Computed values

## ScSe on β-Ga₂O₃(001)
r²SCAN with HSE06 band edges results
remark: this method failed its lab check
n-type Schottky barrier height: -0.13 eV
p-type Schottky barrier height: 4.32 eV

## AgMg(110) on AlN(11−20) (wurtzite structure)
r²SCAN+rVV10 with HSE06 band edges results
n-type Schottky barrier height: 2.79 eV

## a-Sc₀.₈Hf₀.₂O₀.₉₇N₀.₄₂/4H-SiC
r²SCAN with hybrid band edges results
remark: a learned potential made the glass; this method failed a lab check: barrier for electrons
electron injection barrier: 0.025 eV

## TaNi₂ on CdS(0001)
r²SCAN with HSE06 band edges results
remark: this method failed its lab check
n-type Schottky barrier height: 0.27 eV
p-type Schottky barrier height: 1.89 eV

## Y3Si5 on InAlAs2(001)
r²SCAN with HSE06 band edges results
remark: this method failed a lab check: a barrier's change between two contacts on one III–V crystal; this method failed a lab check: a barrier's change between two nitrides or other such compounds on Si or Ge
n-type Schottky barrier height: 0.72 eV
p-type Schottky barrier height: 0.64 eV

## film of Ru(101̄1) on BaB₂O₄(112̄0)
r²SCAN+rVV10 with HSE06 band edges results
remark: this method failed a lab check: a barrier's change between two metals on one substrate
n-type Schottky barrier height: 3.04 eV
p-type Schottky barrier height: 3.69 eV

## Ti₃SiC₂ on InP(110)
r²SCAN with HSE06 band edges results
remark: this method failed a lab check: a barrier's change between two contacts on one III–V crystal; this method failed a lab check: a barrier's change between two nitrides or other such compounds on Si or Ge
n-type Schottky barrier height: 0.08 eV
p-type Schottky barrier height: 1.26 eV

## Ti(101̄1)/ML MoSSe (S side down) junction
r²SCAN+rVV10 with HSE06 band edges results
remark: the sheet didn't stay whole; this method failed a lab check: a barrier's change between two contacts, against spectra
n-type Schottky barrier height: 0.937 eV
p-type Schottky barrier height: 1.01 eV